First-principles data

scandium aluminum phosphide ScAl7P8 [#156] by DFT (r2SCAN) => theoretical band gap 2.13 eV
Ca9Ge2S8 [#8] by DFT (r2SCAN) => density 2.82 g/cm³, energy above competing phases 85 meV/atom, cohesive energy 4.71 eV/atom
N18W [#147] by r²SCAN+rVV10 => density 2.68 g/cm³, energy above competing phases 672 meV/atom, cohesive energy 4.44 eV/atom
K-Pt-Hg compound KPt2Hg4 [#123] by DFT (r2SCAN) => formation energy -0.05 eV/atom
alpha-LiGaO2 [R-3m], (10-14) surface by r²SCAN+rVV10 => ionization potential 6.06 eV
BaNaO6SbZr [#131] by DFT (r2SCAN) => energy of the cheapest swap of two unlike atoms -0.10 eV
gallium oxide Ga2O3 [#206], (111) surface by r²SCAN+U => ionization potential 7.18 eV
Mg2Mo3O8 [P63mc] by r²SCAN+U+rVV10 => shear modulus 85 GPa, Young's modulus 221 GPa
KTl3Zn2B4O10 [P-1] by DFT (r2SCAN) => density 5.36 g/cm³, energy above competing phases 37 meV/atom, cohesive energy 5.13 eV/atom
Na-Pt compound NaPt8 [#12], (10-1) surface by DFT (r2SCAN) => surface energy 1.51 J/m2
potassium protactinium scandium phosphide KPa2ScP4 [#166] by DFT (r2SCAN) => density 5.82 g/cm³, energy above competing phases 42 meV/atom, cohesive energy 5.18 eV/atom, states at Fermi level 0.50 per eV per atom
Al3BeC36LiSi33 [#8] by r²SCANh => density 3.20 g/cm³, energy above competing phases 43 meV/atom
potassium platinum germanide KPt5Ge2 [#140] by DFT (r2SCAN) => formation energy 0.12 eV/atom
potassium gallium tungsten nitride K3GaWN4 [#52] by DFT (r2SCAN) => bulk modulus 43 GPa
F3Ga6GeIO13 [#8] by optB86b-vdW => formation energy -1.71 eV/atom
lithium cadmium aluminum sulfide LiCd2AlS4 [#4] by r²SCAN+rVV10 => bulk modulus 52 GPa
cesium barium tantalum oxide CsBa2Ta3O10 [#123] by DFT (r2SCAN) => volume 15.6 Å³/atom
N10Si3Sn2Zn5 [#82], Al(Si) center by the study of a defect (r²SCAN+rVV10, against HSE06's band edges) => defect's formation energy in mid-gap, under the growth that favours it 0.43 eV
manganese vanadium nitride Mn4VN5 [#129] by DFT (r2SCAN) => shear modulus 133 GPa, Young's modulus 330 GPa
barium nickel tin antimonide Ba2Ni2Sn3Sb [#51] by DFT (r2SCAN) => density 6.87 g/cm³, energy above competing phases 87 meV/atom, cohesive energy 3.79 eV/atom, states at Fermi level 0.50 per eV per atom
CdZnO2 [I-42d], (110) surface by DFT (r2SCAN) => surface energy 1.01 J/m2
Ca-Pt-In compound CaPt2In7 [#139] by DFT (r2SCAN) => density 8.85 g/cm³, energy above competing phases 5 meV/atom, cohesive energy 3.56 eV/atom, states at Fermi level 0.30 per eV per atom
copper chromium oxide CuCr2O4 [#141], (211) surface by r²SCAN+U (remark: may be polar) => surface energy 1.62 J/m2
strontium germanide Sr5Ge2 [#15], (510) surface by DFT (r2SCAN) => work function 2.90 eV
SiTe2Th2 [#166] by r²SCAN+rVV10 => volume 34.4 Å³/atom
K2Hf4Zr2C3O6 [C2/m], compare: mixture by LDA against the same mixture relaxed again => energy in LDA above the mixture of its competing phases 42 meV per atom
thallium bismuth telluride Tl2Bi3Te5 [#166] by DFT (r2SCAN) => density 7.85 g/cm³, energy above competing phases 58 meV/atom, cohesive energy 2.51 eV/atom, states at Fermi level 0.38 per eV per atom
Bi2InTaO7 [Imma] by hybrid DFT (HSE06) => theoretical least direct gap 3.25 eV, theoretical band gap with spin-orbit coupling 2.84 eV, density 9.10 g/cm³, energy above competing phases 62 meV/atom [experimental value: Bi2InTaO7 (Fd-3m): band gap = 2.81 eV]
iron palladium boride Fe4Pd5B [#1] by DFT (r2SCAN) => volume 13.3 Å³/atom
zirconium ruthenium osmium silicide Zr2Ru3OsSi2 [#160], (0001) surface by DFT (r2SCAN) (remark: may be polar) => surface energy 2.64 J/m2
CaBePF [R-3m], carriers: holes by HSE06 with spin-orbit coupling where it matters, at 300 K => density-of-states mass of the holes in HSE06 1.67 mₑ
cesium strontium nitride CsSr5N10 [#129] by r²SCAN+rVV10 => formation energy -0.65 eV/atom